Compound & Space group & Case & Functional & Remark & Isotropic ¹⁹F hyperfine coupling constant [MHz] & ¹⁹F dipolar hyperfine coupling T (A∥ = A_iso + 2T) [MHz] \\
\hline
HfZrO4 & Pc, No. 7 & N_O-F_O complex, polar orthorhombic phase, Hf and Zr in alternate (001) planes, charge -1, spin 1/2, on the O site with 1 Hf and 2 Zr at a mean 2.11 Å and the O site with 2 Hf and 2 Zr at a mean 2.19 Å, about C1 symmetry, nucleus: F with 2 Zr at 2.17 to 2.33 Å and 1 Hf at 2.25 Å, part of the defect, 2.17 Å from the atom with the most spin & HSE06 & in a test radical the isotropic part was over 25% off the all-electron value & -3.74 & 8.83 \\